r2SCAN with HSE06 band edges gives CdS(000-1) contacted by YGa₂ (remark: this method failed its lab check) a Schottky barrier to the conduction band of -0.24 eV and a Schottky barrier to the valence band of 2.40 eV.